| crystal | symmetry | theory | remark | highest-frequency Γ mode without LO–TO splitting [cm⁻¹] |
|---|---|---|---|---|
| BaPd2P4 | I4/mmm | DFT (PBEsol) | without LO-TO splitting | 495 |